Simulation summary

r2SCAN gives tetragonal MgRuGa [I4mm, No. 107] an absorption of a small sphere in water (400 to 700 nm) of 16 μm²/μm³ and an absorption of a small sphere in water (700 to 1350 nm) of 6.0 μm²/μm³.